DFT results

When a neutral rhodium antisite on the magnesium site (Rh_{Mg}) (13-fold site) in Mg6RhAg in #139 (72-atom simulation cell) is calculated with GGA-PBEsol, the N(E) within ~0.4 eV of EF is 0.373 states/eV per atom.

When a substitutional gold impurity at the copper site (Au_{Cu}) in CaNi3CuB in #191 (on 1 of 6 sublattice sites) is calculated with HSE, the N(E) within ~0.4 eV of EF is 0.238 states/eV per atom.

When a substitutional ruthenium impurity at the aluminum site (Ru_{Al}) (site 2 of 2) in D022 TiAl3 (on 1 of 27 sublattice sites) is calculated with GGA-PBEsol, the N(E) within ~0.4 eV of EF is 0.513 states/eV per atom.

We ran GGA-PBEsol on a neutral copper monovacancy (V_{Cu}) (next to 3 Al and 9 Cu) in PtCu3Al in #160 (35-atom simulation cell) and found that its N(E) within ~0.4 eV of EF is 0.403 states/eV per atom.

We ran r2SCAN+SOC on Y2Pt3PdGa4 in #115 and found that its N(E) within ~0.4 eV of EF is 0.511 states/eV per atom.

When MgSc5Se6 in #12 is calculated with optPBE-vdW, the N(E) within ~0.4 eV of EF is 0.593 states/eV per atom.

We ran GGA-PBEsol on a substitutional lithium impurity (Li_{Au}) in fcc Au (on 1 of 27 sublattice sites) (remark: doubtful) and found that its N(E) within ~0.4 eV of EF is 0.281 states/eV per atom.

We ran optB88-vdW on SrMg8Ir4 in #139 and found that its N(E) within ~0.4 eV of EF is 0.680 states/eV per atom.

When Ca substituting for La (13-fold site) in Mg4La2RhAg in Amm2 (1 in 8) is calculated with r²SCAN, the N(E) within ~0.4 eV of EF is 0.566 states/eV per atom.

When a substitutional potassium impurity at the strontium site (K_{Sr}) in SrNiSn3 in #107 (on 1 of 5 sublattice sites) is calculated with HSE, the N(E) within ~0.4 eV of EF is 0.300 states/eV per atom.

We ran OFR2 on a substitutional lutetium impurity at the yttrium site (Lu_{Y}) in LaY2Pd9 in #123 (on 1 of 4 sublattice sites) and found that its N(E) within ~0.4 eV of EF is 0.530 states/eV per atom.

When a neutral indium monovacancy (V_{In}) (6-fold site) in AuAg4In7 in #38 (24-atom simulation cell) is calculated with HSE12s, the N(E) within ~0.4 eV of EF is 0.334 states/eV per atom.

We ran r2SCAN+SOC on MgPt2Ga in #139 and found that its N(E) within ~0.4 eV of EF is 0.231 states/eV per atom.

When YRh2NiSi2 in #74 is calculated with HSE, the N(E) within ~0.4 eV of EF is 0.270 states/eV per atom.

We ran GGA-PBEsol on Mg2PtSn in P4/mmm and found that its N(E) within ~0.4 eV of EF is 0.363 states/eV per atom.

When YPo in #225 is calculated with optB86b-vdW, the N(E) within ~0.4 eV of EF is 0.650 states/eV per atom.